Calculated properties

Calculations on an O atom (bonded to 1 In, 1 Ga and 1 Zn; 2.76 Å from the defect) at an O vacancy holding two H (charge 0; as two H on metals; the missing O was bonded to 2 Ga and 1 Zn; nearest metals Ga at 1.7 Å, Ga at 1.9 Å, Zn at 3.4 Å, In at 3.9 Å and Ga at 4.1 Å) in amorphous InGaZnO4 of low density (5.24 g/cm³) with DFT (r2SCAN) (remark: such values missed their lab check; a learned potential made the glass) yield a quadrupole coupling C_Q of ¹⁷O of 5.63 MHz and a field-gradient asymmetry η of 0.44.
Calculations on an O atom (bonded to 3 In; 2.60 Å from the defect) at interstitial H (charge -1; as H on metal; nearest metals In at 1.9 Å, In at 2.0 Å, In at 2.9 Å, In at 3.0 Å and In at 3.2 Å) in amorphous In<sub>2</sub>O<sub>3</sub> with HSE06 on r2SCAN geometries (remark: such values missed their lab check; a learned potential made the glass; usually not the lowest form at this charge) yield a quadrupole coupling C_Q of ¹⁷O of 5.70 MHz.
With LAK on r2SCAN geometries, we obtain for an O atom (bonded to 2 In and 1 Zn; 3.13 Å from the defect) at interstitial H (charge -1; as H on metal; nearest metals Zn at 1.6 Å, Zn at 1.7 Å, In at 2.7 Å, In at 3.4 Å and Ga at 3.6 Å) in a-InGaZnO (In:Ga:Zn = 5:1:6) (remark: such values missed their lab check; a learned potential made the glass; usually not the lowest form at this charge; includes a lasting rearrangement of the glass) a quadrupole coupling C_Q of ¹⁷O of 3.69 MHz.
With HSE06 on r2SCAN geometries, we obtain for an O atom (bonded to 2 In, 1 Ga and 1 Zn; 3.73 Å from the defect) at an O vacancy holding two H (charge 0; as two H on metals; the missing O was bonded to 3 In; nearest metals In at 2.0 Å, In at 2.2 Å, In at 2.3 Å, Ga at 3.0 Å and Zn at 3.1 Å) in amorphous In-Ga-Zn oxide (In:Ga:Zn = 4:2:3) (remark: such values missed their lab check; a learned potential made the glass) a quadrupole coupling C_Q of ¹⁷O of -2.89 MHz.
Calculations on an O atom (bonded to 2 Ga and 1 Zn; 3.01 Å from the defect) at an O vacancy (charge +2; the missing O was bonded to 2 Ga and 2 Zn; nearest metals Ga at 2.2 Å, Ga at 2.4 Å, Zn at 2.5 Å, Zn at 2.7 Å and Ga at 3.0 Å) in amorphous Ga-Zn oxide (Ga:Zn = 5:1) with HSE06 on r2SCAN geometries (remark: such values missed their lab check; a learned potential made the glass; includes a lasting rearrangement of the glass) yield a quadrupole coupling C_Q of ¹⁷O of -5.61 MHz.
Calculations on an O atom (bonded to 2 In and 1 Ga; to 2 In and 2 Ga without the defect; 2.52 Å from the defect) at interstitial H (charge -1; as a hydroxyl; nearest metals Ga at 2.3 Å, In at 2.6 Å, Ga at 2.7 Å, In at 3.0 Å and Ga at 3.5 Å) in amorphous indium gallium oxide with an atomic In:Ga ratio of 2:1 with DFT (r2SCAN) (remark: such values missed their lab check; a learned potential made the glass; it may ionize in a larger cell; metals trap two of the electrons, and in HSE06 such forms are almost never as stable as charge +1; includes a lasting rearrangement of the glass) yield a quadrupole coupling C_Q of ¹⁷O of 5.11 MHz and a field-gradient asymmetry η of 0.44.
With LAK on r2SCAN geometries, we obtain for an O atom (bonded to 3 In and 1 Zn; 3.16 Å from the defect) at an O vacancy holding one H (charge +1; as H on metal; the missing O was bonded to 1 In and 2 Ga; nearest metals Ga at 1.8 Å, In at 2.0 Å, Ga at 2.7 Å, Zn at 3.2 Å and In at 3.3 Å) in a-InGaZnO (In:Ga:Zn = 2:1:1) (remark: such values missed their lab check; a learned potential made the glass) a quadrupole coupling C_Q of ¹⁷O of 2.44 MHz.
With r2SCAN with semicore states, we obtain for an O atom (bonded to 2 In and 1 Ga at 1.82 to 2.10 Å) in amorphous In-Ga oxide (In:Ga = 3:1) (defect-free, quenched sample 2) (remark: such values missed their lab check; a learned potential made the glass) a quadrupole coupling C_Q of ¹⁷O of 4.68 MHz.